At the RPBE level, interstitial N next to a vacancy of Al in Al3Zr (Pm-3m) (remark: not checked against measurements) shows a formation energy relative to that of N's most stable site (extreme Al-rich limit, where a native defect costs no energy) of 0.52 eV, a formation energy relative to that of N's most stable site (extreme Zr-rich limit, where a native defect costs no energy) of 0.00 eV and a formation energy relative to that of N's most stable site (chemical potentials midway between their two extremes) of 0.01 eV. At the r2SCAN level, interstitial N next to a vacancy of Ca in Al2Ca (Fd-3m) (remark: not checked against measurements; a host atom left its site as it relaxed) shows a formation energy relative to that of N's most stable site (extreme Al-rich limit, where a native defect costs no energy) of 0.68 eV, a formation energy relative to that of N's most stable site (extreme Ca-rich limit, where a native defect costs no energy) of 2.96 eV and a formation energy relative to that of N's most stable site (chemical potentials midway between their two extremes) of 1.82 eV. At the PBEsol level, off-center substitutional N at the Pd site in trigonal Pd2Al3 (P-3m1) (remark: not checked against measurements; a lower pair with a displaced host atom isn't counted) shows a formation energy relative to that of N's most stable site (extreme Pd-rich limit, where a native defect costs no energy) of 0.34 eV. According to PBEsol, the N_i–V_Mo complex in monoclinic Al8Mo3 (C2/m) (Mo(2a) vacancy, monoclinic angle β = 101°) (remark: not checked against measurements) has a formation energy relative to that of N's most stable site (extreme Al-rich limit, where a native defect costs no energy) of 0.10 eV, a formation energy relative to that of N's most stable site (extreme Mo-rich limit, where a native defect costs no energy) of 2.49 eV and a formation energy relative to that of N's most stable site (chemical potentials midway between their two extremes) of 1.27 eV.